Calculated properties

Crystal	Symmetry	Theory	Remark	Result
rhombohedral YGaO₂	R3̄m, #166	r2SCAN meta-GGA	-	volume 15.4 Å3/atom
Cu2GaS3	Cc	r2SCAN+DMFT at 600 K with a fixed double counting, paramagnetic	-	paramagnetic DMFT band gap 0.0 eV; mass renormalisation factor within DMFT 1.02; DMFT electronic specific heat coefficient per formula unit 6.2 mJ/(mol K²); largest unscreened (instantaneous) local moment along one axis within DMFT 0.42 μ_B; max. long-lived local moment m_z (DMFT, PM phase) 0.03 μ_B
tetragonal Ta₂Ir₅Si	I4/mmm, #139	r2SCAN meta-GGA	-	E_form -0.65 eV atom⁻¹
monoclinic Hf₂Zr₂Mn₆InGa	P2, #3	r2SCAN meta-GGA	-	K_0 96 GPa
monoclinic GaTi₃O₆	C2, #5	r2SCAN+U	-	E_form -2.88 eV atom⁻¹
orthorhombic Zr₂RuO₆	Pca2₁, #29	r2SCAN meta-GGA	-	volume 11.4 Å3/atom
monoclinic Cu₇MnFe₁₀O₂₄	C2/m, #12	r2SCAN meta-GGA	-	volume 10.4 Å3/atom
Er2LuC2	P-3m1	r2SCAN meta-GGA	4f moments left out; the magnetic order is undecided	total magnetic moment per atom 0.12 μB per atom